## chalcopyrite MgSnAs2 (space group I-42d)
WC results
elastic constant C13: 42.50 GPa
elastic constant C33: 67.20 GPa
elastic constant C44: 29.54 GPa
νH: 0.320
longitudinal sound velocity vl (polycrystalline): 4.258 km/s
aggregate shear-wave velocity VS: 2.192 km/s

## Al2TeSe (space group R3m)
LDA results
elastic constant C13: 11.24 GPa
elastic constant C33: 31.04 GPa
elastic constant C44: 8.08 GPa
νH: 0.256